Computed values

When site-exchange disorder in scandium trialuminide (Pm-3m, cubic) (S_LRO = 0.90, versus 1 for the ordered crystal and 0 for random site occupancy) is calculated with DFT-PBEsol, the typical nearest-neighbour Sc–Sc separation is 4.02 Å, the typical shortest Sc–Al distance for each Sc atom is 2.87 Å and the typical nearest-neighbour Al–Al separation is 2.87 Å.